DFT results

(011) Fe2MoB4 surface (Immm, no. 71), outermost layer Mo, subsurface Fe and, on the other side, outermost layer Fe, subsurface B
functional: r2SCAN
average surface energy: 3.00 J m⁻²
average isotropic surface stress (positive = tensile): -0.7 N/m

(100) Al2Ca4Si2O11 surface (C2, no. 5), outermost layer Ca, subsurface half a plane of O and O
functional: r2SCAN
height of occupied surface states above the valence-band maximum (VBM): 0.50 eV
unoccupied surface-state position below the conduction band edge: 1.08 eV
azimuthally averaged tensile surface stress: 1.1 N/m

In3AlAs4 (P-43m), (100) surface, ending in half a plane of In over 2 As, from the bulk band edges
functional: r2SCAN+rVV10
electron affinity: 4.2 eV

(010) C12H12BIN8Pb surface (P-1, no. 2), outermost layer I, subsurface N, from the bulk band edges
functional: HSE06
electron affinity: 1.9 eV